{"compound": "O vacancy in the vicinity of the a-HfO2/a-La2O3 interface", "system": "0.5 Å from interface 1 in a-La2O3, coordinated by 1 Hf and 3 La", "method": "HSE06 hybrid DFT", "remark": "one site in one model; the glass itself may hold the carrier; this method missed its lab check", "vertical level above valence band of amorphous La2O3 (charge -1 to -2) [eV]": 5.02, "relaxation energy after the vertical transition (charge -1 to -2) [eV]": 0.46, "vertical level above valence band of amorphous La2O3 (charge -2 to -1) [eV]": 3.93, "relaxation energy after the vertical transition (charge -2 to -1) [eV]": 0.63, "mass-weighted displacement ΔQ between the charge states (-1/-2) [amu^½ Å]": 3.4}